Calculated properties

According to HSEsol, the (100) surface of TiNb2 in I4/mmm (11.4 Å film) has a theoretical VBM–CBM gap of 0.00 eV. At the r2SCAN+D3(BJ)-ATM level, KCaClBr2 in #63 (remark: doubtful: it includes the strain energy of another functional's geometry) shows an enthalpy of formation of -2.47 eV per atom. According to MS-B86bl, HfZrTaS6 in #149 has a DOS within ~0.4 eV of EF of 0.394 states/eV per atom. According to OFR2, Ti3Sb in Pm-3m has a DOS within ~0.2 eV of EF of 1.400 states/eV per atom and an average electron speed at the Fermi level of 2.288 10⁵ m/s. According to DFT (r2SCAN), a neutral K vacancy (6-fold site) in K2N2O5 in #1 (54-atom simulation cell, with respect to the elemental phases) has an energy of formation of 4.47 eV. According to DFT (r2SCAN), ZrCoPt2 in I4/mmm has a net magnetization of 0.43 μB/atom. At the DFT (PBEsol) level, W on the Zn site in chalcopyrite ZnSnAs2 in #122 (sublattice concentration 1/8) shows a substitution energy E_sub of 2.97 eV. According to DFT (r2SCAN), an InNiF6(10-10) slab in #148 (t_film = 5.8 Å) has a surface energy γ of 0.59 J/m^2. According to v2-sregTM, Hf6PdRhCo2Cu2Al6 in #174 (remark: doubtful: the average over energy may be far from the value at the Fermi level itself, and can even change the other way) has a DOS within ~0.4 eV of EF of 0.401 states/eV per atom. At the DFT (PBEsol) level, L12 TaCo3 in Pm-3m shows a theoretical VBM–CBM gap of 0.00 eV. At the hybrid DFT (HSE06) level, neutral Al on the Ga site (site 2 of 2) in InGa4AlN6 in #146 (24 atoms per supercell) shows an average outward displacement of the defect's nearest neighbors of -0.048 angstrom and a largest displacement of a host atom of 0.061 angstrom. At the DFT (PBEsol) level, a neutral La vacancy in Mg4LaCu in P-62m (54-atom cell) shows a DOS within ~0.4 eV of EF of 0.654 states/eV per atom.